Calculated properties

When a vacancy on the Zn sublattice (VZn) in orthorhombic Zn2BaO3 [Immm, orthorhombic] (optimal growth conditions for forming the defect) is calculated with r2SCAN with HSE06 band edges, the energy of formation for net charge +2 with the electron chemical potential at the VBM is 2.45 eV, the energy of formation for net charge +1 with the electron chemical potential at the VBM is 2.68 eV, the energy of formation for net charge 0 with the electron chemical potential at the VBM is 3.00 eV and the energy of formation for net charge -2 with the electron chemical potential at the VBM is 4.05 eV.